Simulation summary

the CaLa₄Te₅(100) surface in I4/mmm (film 9.0 angstroms in thickness) was studied in DFT (PBEsol), where its DOS within ~0.2 eV of E_F equals 0.713 states/eV per atom.
Within AM05, Ge₂Si₂C in Imm2 is found to have a DOS within ~0.2 eV of E_F of 0.091 states/eV per atom.
ScHfP₂ in R3̄m was studied in hybrid DFT (HSE06), where its DOS within ~0.2 eV of E_F equals 0.294 states/eV per atom and its mean Fermi speed equals 8.040 10⁵ m/s.
the Ba₂InTe₄(001) surface in P2₁/m (film 9.3 angstroms in thickness) was studied in r2SCAN+SOC, where its DOS within ~0.2 eV of E_F equals 0.074 states/eV per atom.
the MgNi₅P₂(010) surface in Immm (film 9.6 angstroms in thickness) was studied in BEEF-vdW, where its DOS within ~0.2 eV of E_F equals 0.528 states/eV per atom.
Within BEEF-vdW, the TiAu₂Zn₂(001) surface in Cmcm (film 8.6 angstroms in thickness) is found to have a DOS within ~0.2 eV of E_F of 0.708 states/eV per atom.
Within MS-B86bl, Co₅Pd in P4/mmm is found to have a DOS within ~0.2 eV of E_F of 0.732 states/eV per atom, a spin polarisation near the Fermi level of -59.93 % and a highest spin magnetic moment among all atomic sites of 1.903 Bohr magnetons.
Within hybrid DFT (HSE06), the Ba₂PdSn₆(101̄0) surface in P3̄m1 (film 11.9 angstroms in thickness) (remark: doubtful) is found to have a DOS within ~0.2 eV of E_F of 0.257 states/eV per atom.
The (100) surface of Ag2In3 in C2/m (13.5 Å film) was studied in DFT (r2SCAN), where its DOS within ~0.2 eV of E_F equals 0.358 states/eV per atom.
Within hybrid DFT (HSE06), the LuAuIn(101̄0) surface in P6̄2m (film 6.7 angstroms in thickness) (remark: doubtful) is found to have a DOS within ~0.2 eV of E_F of 0.504 states/eV per atom.
the CrIr(100) surface in Cmmm (film 11.4 angstroms in thickness) was studied in r2SCAN+rVV10 (remark: doubtful: the run may have ended in a false, metastable or unconverged electronic or spin state), where its DOS within ~0.2 eV of E_F equals 0.979 states/eV per atom, its spin polarisation near the Fermi level equals 38.90 % and its highest spin magnetic moment among all atomic sites equals 3.781 Bohr magnetons.
A (001) film of Pb8Te (about 10 Å thick, with Sr for the outermost Pb) was studied in SG4 (remark: doubtful), where its DOS within ~0.2 eV of E_F equals 0.737 states/eV per atom.
the IrRh₃(110) surface in Pmmm (film 4.4 angstroms in thickness) was studied in HSEsol+SOC (remark: doubtful), where its DOS within ~0.2 eV of E_F equals 0.909 states/eV per atom.
Within hybrid DFT (HSE06), a (100)-oriented slab of In₈Se (~11 Å thick, outermost In replaced by Fe) is found to have a DOS within ~0.2 eV of E_F of 0.292 states/eV per atom, a spin polarisation near the Fermi level of 4.23 % and a highest spin magnetic moment among all atomic sites of 3.263 Bohr magnetons.
The (100) surface of RuNi4Al5 in C2/m (11.8 Å film) was studied in DFT (r2SCAN), where its DOS within ~0.2 eV of E_F equals 0.410 states/eV per atom.
the Ti₂WRu(110) surface in P4/mmm (film 6.5 angstroms in thickness) was studied in DFT (PBEsol), where its DOS within ~0.2 eV of E_F equals 1.440 states/eV per atom.
the MoNi₂Al(110) surface in P4/mmm (film 3.8 angstroms in thickness) was studied in DFT (LDA), where its DOS within ~0.2 eV of E_F equals 0.820 states/eV per atom.
The (101) surface of HfTi2Si2 in P4/mbm (9.0 Å film) was studied in DFT (r2SCAN), where its DOS within ~0.2 eV of E_F equals 0.805 states/eV per atom.
Within hybrid DFT (HSE06), the V₁₁Ru(001) surface in Immm (film 12.5 angstroms in thickness) is found to have a DOS within ~0.2 eV of E_F of 0.843 states/eV per atom.
A two-dimensional (2D) nanosheet of Ti₂ZrMoTe₈ in P2/m (2-layer slab) was studied in rVV10 (remark: not the ground state), where its DOS within ~0.2 eV of E_F equals 0.524 states/eV per atom and its highest spin magnetic moment among all atomic sites equals 1.162 Bohr magnetons.
The (110) surface of Mn2Au3Al in P4mm (4.8 Å film) was studied in DFT (r2SCAN) (remark: doubtful), where its DOS within ~0.2 eV of E_F equals 0.390 states/eV per atom and its spin polarisation near the Fermi level equals -24.82 %.
The (110) surface of PtAu3 in Pmmm (7.0 Å film) was studied in hybrid DFT (HSE06) (remark: doubtful), where its DOS within ~0.2 eV of E_F equals 0.314 states/eV per atom.
the Sr₂TcO₄(001) surface in I4/mmm (film 6.4 angstroms in thickness) was studied in r2SCAN+rVV10, where its DOS within ~0.2 eV of E_F equals 0.344 states/eV per atom.
the Hf₂CSb(112̄0) surface in P6₃/mmc (film 8.4 angstroms in thickness) was studied in DFT (r2SCAN), where its DOS within ~0.2 eV of E_F equals 0.354 states/eV per atom.